Simulation summary

Q: What does DFT-PBEsol give for BaBi2Al2O7 (R32) (-3% uniaxial strain along [0001])?
A: The ΔE vs. the undeformed cell is 3.925 meV atom⁻¹ and the uniaxial stress σ (positive in tension) is -2.176 GPa.